B20 manganese monosilicide (space group #198) (under uniaxial strain of +3% in the [110] direction, other dimensions fixed) was studied in PET-OMat-S (machine-learned potential), where its energy relative to the unstrained structure equals 9.747 meV per atom and its uniaxial stress (+ tensile, − compressive) equals 8.669 GPa.
Within DFT-PBEsol, In2O3 (space group P3121) (-0.5% biaxial strain in the (11-20) plane) is found to have an energy relative to the unstrained structure of 0.589 meV per atom and a ⟨σ_∥⟩ (tension positive) of -1.278 GPa.
the cadmium manganese oxide CdMnO₂ (space group #12) (+1.6% uniaxial deformation along [100]) was studied in PET-OMat-S (machine-learned potential) (remark: doubtful), where its energy relative to the unstrained structure equals 1.278 meV per atom and its uniaxial stress (+ tensile, − compressive) equals 2.113 GPa.
ScMgSe₂I (space group #119) (shear strain of +0.75% between the [001] and [100] directions) was studied in PET-OMAD-S (machine-learned potential), where its energy relative to the unstrained structure equals 0.065 meV per atom and its shear component of the stress tensor equals 0.108 GPa.
Within revTPSS, a sheet of C (+2% biaxial strain in its plane) is found to have an energy relative to the unstrained structure of 25.62 meV per atom and an average in-plane stress (tensile positive) of 7.577 N/m.
vacancy-ordered double perovskite rubidium hexachlorostannate (-1.5% uniaxial deformation along [110]) was studied in DFT (r2SCAN), where its energy relative to the unstrained structure equals 0.466 meV per atom and its uniaxial stress (+ tensile, − compressive) equals -0.352 GPa.
the sodium nickel titanium oxide Na₂NiTiO₄ (space group #10) (+1.5% (100) biaxial strain, out-of-plane dimension fixed) was studied in CHGNet 0.3.0 (machine-learned potential), where its energy relative to the unstrained structure equals 2.974 meV per atom and its ⟨σ_∥⟩ (tension positive) equals 2.847 GPa.
the Mn-Fe-Ni compound MnFeNi₆ (space group #123) (biaxial ε_∥ = +1.5%, (100) plane) was studied in MEAM (force field), where its energy relative to the unstrained structure equals 3.667 meV per atom and its ⟨σ_∥⟩ (tension positive) equals 3.412 GPa.
Within DFT-PBEsol, the indium aluminum nitride InAl₂N₃ (space group #36) (under uniaxial strain of +1.5% in the [001] direction, other dimensions fixed) is found to have an energy relative to the unstrained structure of 2.182 meV per atom and a uniaxial stress (+ tensile, − compressive) of 4.122 GPa.
Within DFT-PBEsol, rhombohedral lanthanum gallate (space group #167) (biaxial ε_∥ = -0.75%, (0001) plane) is found to have an energy relative to the unstrained structure of 1.690 meV per atom and a ⟨σ_∥⟩ (tension positive) of -2.824 GPa.
ordered HgSe₀.₂₅Te₀.₇₅ (space group #160) (+0.5% uniaxial deformation along [0001]) was studied in AM05, where its energy relative to the unstrained structure equals 0.132 meV per atom and its uniaxial stress (+ tensile, − compressive) equals 0.287 GPa.
the magnesium zinc oxide Mg₂ZnO₃ (space group #164) (+2.4% (0001) biaxial strain, out-of-plane dimension fixed) was studied in MACE-MPA-0 (machine-learned potential), where its energy relative to the unstrained structure equals 13.01 meV per atom and its ⟨σ_∥⟩ (tension positive) equals 8.394 GPa.
the cobalt nickel silicide CoNiSi₄ (space group #166) (+4.5% uniaxial deformation along [0001]) was studied in GFN1-xTB (tight binding), where its energy relative to the unstrained structure equals 8.353 meV per atom and its uniaxial stress (+ tensile, − compressive) equals 3.503 GPa.
altaite (lead telluride) (biaxial ε_∥ = -0.5%, (110) plane) was studied in DFT-PBE, where its energy relative to the unstrained structure equals 0.438 meV per atom and its ⟨σ_∥⟩ (tension positive) equals -0.381 GPa.
3C-silicon carbide (biaxial ε_∥ = +0.5%, (001) plane) was studied in Tersoff (force field), where its energy relative to the unstrained structure equals 0.674 meV per atom and its ⟨σ_∥⟩ (tension positive) equals 2.072 GPa.
the cerium cadmium copper oxide CeCdCuO₄ (space group #107) (under uniaxial strain of +1.5% in the [110] direction, other dimensions fixed) was studied in SevenNet-0 (machine-learned potential), where its energy relative to the unstrained structure equals 2.476 meV per atom and its uniaxial stress (+ tensile, − compressive) equals 4.085 GPa.
ordered Ga₀.₅Al₀.₅As (space group #115) (biaxial ε_∥ = -4.5%, (001) plane) was studied in GFN1-xTB (tight binding), where its energy relative to the unstrained structure equals 26.65 meV per atom and its ⟨σ_∥⟩ (tension positive) equals -4.470 GPa.
Within DFT-PBEsol, bismuth scandate (BiScO₃) (space group #62) (+1.5% uniaxial deformation along [100]) is found to have an energy relative to the unstrained structure of 1.570 meV per atom and a uniaxial stress (+ tensile, − compressive) of 2.793 GPa.
willemite-II silicon nitride (shear strain of +1.12% between the [001] and [110] directions) was studied in DFT-PBE, where its energy relative to the unstrained structure equals 0.813 meV per atom and its shear component of the stress tensor equals 2.354 GPa.
Within rigid-ion Morse (force field), the magnesium zinc oxide MgZn₂O₃ (space group #36) (under uniaxial strain of -3% in the [010] direction, other dimensions fixed) is found to have an energy relative to the unstrained structure of 6.719 meV per atom and a uniaxial stress (+ tensile, − compressive) of -6.146 GPa.
Within PET-MAD-S 1.6 (machine-learned potential), the cobalt palladium silicide CoPd₃Si₄ (space group #6) (biaxial ε_∥ = -2.4%, (001) plane) is found to have an energy relative to the unstrained structure of 12.79 meV per atom and a ⟨σ_∥⟩ (tension positive) of -6.238 GPa.
Within PET-MAD-S 1.6 (machine-learned potential), HfTi3O8 (space group C2/m) (+1.5% uniaxial strain along [010]) is found to have an energy relative to the unstrained structure of 2.743 meV per atom and a uniaxial stress (+ tensile, − compressive) of 5.344 GPa.
GeSiN2O (space group P21) (+2% uniaxial strain along [010]) was studied in PET-OMAD-S (machine-learned potential), where its energy relative to the unstrained structure equals 4.259 meV per atom and its uniaxial stress (+ tensile, − compressive) equals 5.272 GPa.
Within PET-OMat-S (machine-learned potential), the hafnium zirconium nickel silicide HfZrNi₂Si₄ (space group #6) (biaxial ε_∥ = +1.5%, (001) plane) is found to have an energy relative to the unstrained structure of 4.169 meV per atom and a ⟨σ_∥⟩ (tension positive) of 3.076 GPa.